{"formula": "Al2In4NSb2As3", "sg": "Pm", "xc": "r2SCAN meta-GGA", "volume [A^3/atom]": 26}
{"formula": "α-KrF2", "xc": "SevenNet-0+D3(BJ) (machine-learned potential)", "wavenumber of the lowest-lying optical phonon at the Brillouin zone centre (negative if imaginary) [cm⁻¹]": 62.99}
{"formula": "CuAgCa2As2", "sg": "P-6m2", "case": "in the unit cell of Sr2AgCuAs2", "xc": "SevenNet-0 (machine-learned potential)", "wavenumber of the lowest-lying optical phonon at the Brillouin zone centre (negative if imaginary) [cm⁻¹]": 28.49}
{"formula": "GaMo4GeC2", "sg": "P-6m2", "xc": "PET-OMat-S (machine-learned potential)", "bulk modulus B [GPa]": 194}
{"formula": "ZrGeO4", "sg": "I41md", "xc": "MS1", "calculated smallest direct gap [eV]": 2.483}
{"formula": "AlKSiO4", "sg": "I-4", "case": "+3.6% equibiaxial strain in (110)", "xc": "HSE06 hybrid DFT", "calculated band gap [eV]": 6.1}
{"formula": "B5N3As2", "sg": "Imm2", "xc": "GGA-PBEsol", "E_form [eV atom⁻¹]": -0.3}
{"formula": "SrAsPN4", "sg": "Cc", "xc": "GGA-PBEsol", "volume [A^3/atom]": 13}